Simulation summary

| Formula | Case | Theory | Remark | r_min(Cu-Cu) within the cluster [Å] | Shortest interatomic distance to H in the surface [Å] | sum of the Bader charges of the cluster atoms [e] | net Hirshfeld spin moment of the cluster [μ_B] | Energy to detach the cluster from the support with its shape held frozen (positive if bound) [eV] |
|---|---|---|---|---|---|---|---|---|
| a 5-atom Cu cluster on Si(100)-(2×1), with one NH2 and one H on each dimer, and every NH2 on the same side of the row | lowest flat-lying form | r2SCAN+rVV10 | an atom lies within the surface | 2.37 | 1.65 | 0.30 | 0.3 | 6.40 |